Computed values

SnTiO₄ (No. 113) by hybrid DFT (HSE06) → calculated minimum vertical gap between the valence and conduction bands 3.50 eV, calculated energy gap including spin-orbit interaction 3.50 eV